When EuB4O7 (C2) is calculated with r2SCAN, the theoretical density is 5.02 g/cm³, the ΔE vs. competing phases is 10 meV atom⁻¹ and the cohesive energy (E_coh) is 6.68 eV per atom.

When CsRb3Te2 (#11) is calculated with r2SCAN, the theoretical density is 3.71 g/cm³, the ΔE vs. competing phases is 5 meV atom⁻¹ and the cohesive energy (E_coh) is 2.46 eV per atom.

We ran PBE on Gd2PbPd2 (#127) and found that its theoretical density is 10.42 g/cm³, its ΔE vs. competing phases is -45 meV atom⁻¹, its cohesive energy (E_coh) is 4.37 eV per atom and its density of states at the Fermi level is 0.61 per eV per atom.

We ran PBE on PdBi (P6/mmm) and found that its theoretical density is 11.00 g/cm³, its ΔE vs. competing phases is 127 meV atom⁻¹, its cohesive energy (E_coh) is 3.30 eV per atom and its density of states at the Fermi level is 0.58 per eV per atom. Measurements on PdBi (sobolevskite, P63/mmc) find a density of 11.88 g/cm³ (X-ray density).

When NaO3Tc (#62) is calculated with PBEsol, the theoretical density is 5.10 g/cm³ and the density of states at the Fermi level is 0.33 per eV per atom.

We ran r2SCAN on EuNaPS4 (#40) and found that its theoretical density is 3.40 g/cm³, its ΔE vs. competing phases is -6 meV atom⁻¹ and its cohesive energy (E_coh) is 3.91 eV per atom.

When Ge2LiN3 (#36) is calculated with r2SCAN, the theoretical density is 4.86 g/cm³, the ΔE vs. competing phases is -133 meV atom⁻¹ and the cohesive energy (E_coh) is 4.40 eV per atom.

When Ge2Na2O7Th (#15) is calculated with r2SCAN, the theoretical density is 5.05 g/cm³, the ΔE vs. competing phases is 58 meV atom⁻¹ and the cohesive energy (E_coh) is 5.41 eV per atom.

We ran r2SCAN+rVV10 on Sr(OH)2·H2O (#8) and found that its theoretical density is 2.84 g/cm³, its ΔE vs. competing phases is 31 meV atom⁻¹ and its cohesive energy (E_coh) is 4.13 eV per atom.

We ran r2SCAN on Hf2Os3Y (#123) and found that its theoretical density is 15.73 g/cm³, its ΔE vs. competing phases is 69 meV atom⁻¹, its cohesive energy (E_coh) is 7.41 eV per atom and its density of states at the Fermi level is 0.29 per eV per atom.

When Ir3Lu (#221) is calculated with PBE, the theoretical density is 19.24 g/cm³, the ΔE vs. competing phases is 128 meV atom⁻¹, the cohesive energy (E_coh) is 7.01 eV per atom and the density of states at the Fermi level is 1.22 per eV per atom.

When Rh3Te (#129) is calculated with PBE, the theoretical density is 9.20 g/cm³, the ΔE vs. competing phases is 58 meV atom⁻¹, the cohesive energy (E_coh) is 5.00 eV per atom and the density of states at the Fermi level is 1.55 per eV per atom.